First-principles data

## NiPt2Cu (space group R-3m)
r2SCAN meta-GGA results
ε_1 at 633 nm: -13
Im(ε) at 633 nm: 19

## Ca2IrCdN (space group P4/mmm)
r2SCAN meta-GGA results
ε_1 at 633 nm: -7.8
Im(ε) at 633 nm: 12